Computed values

crystal	case	functional	remark	result
amorphous SiO2 after drying, with 1.4 free OH/nm² and exposed, strained Si centers	Cl atom (in AlCl2; bonded to Al; accepting an H bond from O) of reacted AlCl3 (split into AlCl2 (on O) and Cl (on Si)), coverage 0.69 per nm²	r2SCAN ΔSCF on r2SCAN+rVV10 geometries	its lab check passed, but had no case like this; one small patch, and a learned potential made the glass; the surface is metastable, as it has a lower form; other products may be lower	Cl 2p3/2 core-level binding energy (CLBE, from the surface's pre-adsorption vacuum level, aligned to one measured peak) 205.13 eV
hydroxylated α-Al2O3(0001), with 15.3 bridging OH per nm²	Cl atom (bonded to Ta; accepting 2 H bonds from O; one of 5 alike) of intact adsorbed TaCl5, coverage 0.73 per nm²	r2SCAN ΔSCF on r2SCAN+rVV10 geometries	its lab check passed, but had no case like this; a bond of the surface opens	Cl 2p3/2 core-level binding energy (CLBE, from the surface's pre-adsorption vacuum level, aligned to one measured peak) 203.25 eV
2×1-reconstructed Si(100) slab with both atoms of every dimer singly F-terminated	Cl atom (bonded to Si of the surface) of reacted SiHCl3 (split into Cl2FHSi (with F from the slab, with no bond to the surface) and Cl (on Si)), coverage 0.85 per nm²	PBEsol ΔSCF on r2SCAN+rVV10 geometries	its lab check passed, but had no case like this; other products may be lower	Cl 2p3/2 core-level binding energy (CLBE, from the surface's pre-adsorption vacuum level, aligned to one measured peak) 205.02 eV
bare Ru(0001)	Cl atom (bonded to 3 Ru of the surface) of reacted SiMe3Cl (split into C3H9Si (on Ru) and Cl (on Ru)), coverage 0.99 per nm²	r2SCAN ΔSCF on r2SCAN+rVV10 geometries	its lab check passed, but had no case like this; other products may be lower	Cl 2p3/2 core-level binding energy relative to E_F (calibrated against one experimental peak) 198.92 eV
hydroxylated monoclinic HfO2(-111), with 2.3 terminal OH and 2.3 bridging OH per nm²	Cl atom (in ClSi; bonded to Si, and to Hf of the surface) of reacted SiCl2 (split into ClSi (on Hf and O) and Cl (on Hf)), coverage 0.76 per nm²	HSE06 ΔSCF on r2SCAN+rVV10 geometries	its lab check passed, but had no case like this; other products may be lower	Cl 2p3/2 core-level binding energy (CLBE, from the surface's pre-adsorption vacuum level, aligned to one measured peak) 204.26 eV
Mo(110) slab with a p(2×1) array of O adatoms in threefold-coordinated hollows (½ monolayer)	Cl atom (bonded to Al, and to Mo of the surface; one of 2 alike) of intact adsorbed AlCl3, coverage 0.89 per nm²	RPBE ΔSCF on r2SCAN+rVV10 geometries	its lab check passed, but had no case like this; at best metastable, as a reacted form is lower	Cl 2p3/2 core-level binding energy relative to E_F (calibrated against one experimental peak) 199.20 eV